crystal	case	functional	remark	result
Ru(0001) on top of rutile-type RuO₂(101)	-	r²SCAN+rVV10	-	reversible work per unit area to separate the interface into two free surfaces 3.06 J/m2; W_ad (capped at 2γ_metal) 3.06 J/m2; equilibrium wetting angle θ_eq 93 deg; equilibrium interface separation d_eq 1.63 angstrom
I41/amd Sn(100) on R-3m B6P(01-12)	-	r²SCAN+rVV10	-	minimum atom–atom distance between film and substrate 2.26 angstrom; interface dipole barrier -0.58 eV
ZrNi/Ge(100) interface	-	r²SCAN with HSE06 band edges	this method failed its lab check	n-type Schottky barrier 0.36 eV; p-type Schottky barrier 0.29 eV
S in place of Si at the interface of NiSi(001) on Si(001)	1.12×10¹⁴ per cm²	HSE	a nearly equal site gives another shift; an idealized interface; the same calculation in r2SCAN failed its lab check	Schottky barrier height for electrons 0.58 eV; hole Schottky barrier height 0.57 eV
AlSb/In0.375Ga0.625Sb on InAs(001)	-	HSE06 + spin-orbit coupling	-	conduction band offset (In₀.₃₇₅Ga₀.₆₂₅Sb relative to AlSb) -0.510 eV; valence band offset (AlSb relative to In₀.₃₇₅Ga₀.₆₂₅Sb) -0.565 eV; computed band gap E_g of AlSb 1.419 eV; computed band gap E_g of In₀.₃₇₅Ga₀.₆₂₅Sb 0.345 eV
TaCo₂Ga/ZnSe(001) interface	-	r²SCAN with HSE06 band edges	this method failed its lab check	n-type Schottky barrier 0.86 eV; p-type Schottky barrier 1.44 eV
orthorhombic PbZrO₃(001) (distorted by relaxation)/fcc Pd(100) stack	-	r²SCAN+rVV10	it rests on a soft mode; this method missed its lab check	out-of-plane static dielectric constant of the film 91.5
monolayer MoSSe (Se side down) on Mg(10-10)	-	r²SCAN+rVV10 with HSE06 band edges	this method failed a lab check: a barrier's change between two contacts, against spectra	n-type Schottky barrier 0.567 eV; p-type Schottky barrier 1.381 eV
TiN(001) on La2O3(0001) (A-type sesquioxide structure)	-	r²SCAN+rVV10 with HSE06 band edges	-	n-type Schottky barrier 1.53 eV
Al₀.₈La₀.₂O₁.₂₉N₀.₁₄/GaN interface	-	dielectric-dependent PBE0	a learned potential made the glass	computed band gap of the dielectric 6.039 eV
orthorhombic PdP₂O₆(010)/tetragonal PbF₄(001) stack	-	r²SCAN+rVV10	-	minimum atom–atom distance between film and substrate 2.03 angstrom
P42/mnm MgF2(110) on Pnma YF3(010)	-	r²SCAN+rVV10 with HSE06 band edges	-	valence band offset (MgF₂ relative to YF₃) 0.12 eV; conduction band offset (MgF₂ relative to YF₃) -0.56 eV